First-principles data

With TASK, we obtain for a Si monovacancy near the interface between HfO$_{2}$ and Si(001) (3.0 Å into the Si from interface 2, the lower (001) face of Si against HfO2, at a site bonded to 4 Si) (remark: one site in one model; one charge is only metastable; the same calculation in HSE06 missed its lab check) a transition level above valence band of Si (-1/-2) of 1.09 eV.

With HISS, we obtain for the Si-Si + 2Cl complex at a regular bond near the nitrided SiO$_{2}$/Si(001) interface (1.2 Å into the Si from interface 1) (remark: one site in one model; one charge is only metastable; the defect moves or rebonds away from this site; the same calculation in HSE06 missed its lab check) a transition level above valence band of Si (+1/0) of -0.46 eV and a transition level above valence band of Si (0/-1) of 2.00 eV.

Calculations on P on Si's site with added H near the interface of Si4O5N2 on Si(001) (3.5 Å into the Si from interface 1) with TASK (remark: one site in one model; one charge is only metastable; its depth differs with its charge; the same calculation in HSE06 missed its lab check) yield a transition level above valence band of Si (+1/0) of -0.44 eV.

Calculations on an N vacancy near the interface of Si3N4 on Si(001) (2.1 Å into the amorphous Si3N4 from interface 1) with HISS (remark: one site in one model; one charge is only metastable; the defect moves or rebonds away from this site; the same calculation in HSE06 missed its lab check) yield a transition level above valence band of Si (+1/0) of 2.21 eV and a transition level above valence band of Si (+1/-1) of 1.95 eV.

Calculations on P on Si's site with added H near the interface of HfO2/SiO2 on Si(001) (7.2 Å into the Si from interface 1, the upper (001) face of Si against SiO2) with HSE06 (remark: one site in one model; the passivant doesn't stay bonded at the defect; this method missed its lab check) yield a transition level above valence band of Si (+2/0) of 0.30 eV.

Calculations on an O-vacancy center plus extra Cl in the near-interface region of the Al$_{2}$O$_{3}$/Si(001) structure (0.2 Å into the amorphous Al2O3 from interface 1, the upper (001) face of Si against Al2O3) with HSE06 (remark: one site in one model; this method missed its lab check) yield a transition level above valence band of Si (+1/-1) of 1.03 eV.

With HSE06, we obtain for interstitial hydrogen near the interfaces of a Hf$_{0.5}$Zr$_{0.5}$O$_{2}$/SiO$_{2}$ bilayer dielectric on Si(001) (0.7 Å into the amorphous SiO2 from interface 1, the upper (001) face of Si against SiO2, bonded to 2 Si at charge +1, bonded to 1 Si at charge -1) (remark: one site in one model; not converged with the cell's size; its depth differs with its charge; this method missed its lab check) a transition level above valence band of Si (+1/-1) of 0.74 eV, a transition level below conduction band of Si (+1/-1) of 0.38 eV, a transition level above valence band of amorphous SiO2 (+1/-1) of 4.66 eV, a transition level below conduction band of amorphous SiO2 (+1/-1) of 2.82 eV, a transition level above valence band of amorphous Hf0.5Zr0.5O2 (+1/-1) of 3.85 eV and a transition level below conduction band of amorphous Hf0.5Zr0.5O2 (+1/-1) of 1.46 eV.